compound & space group & case & method & remark & result \\
\hline
Ti5Si3 & P63/mcm & Na_Si center & DFT-r2SCAN & not checked against measurements & Na impurity formation energy, referenced to bulk Na and bulk Si 5.73 eV \\
ZrSi2 & Cmcm & H trapped at a vacancy of Si, the lowest of the inequivalent Si sites, H next to 2 Zr and 2 Si, including the vacancy's formation, H taken from H2 gas, removed Si referred to the pure element & DFT-r2SCAN & not checked against measurements & dissolution energy neglecting zero-point vibrations 0.87 eV; E_sol (with ZPE) 0.88 eV \\